Computed values

compound	symmetry	method	CBM effective mass [m_e]
Sc2SbAsO8	P-1, no. 2	r2SCAN	0.50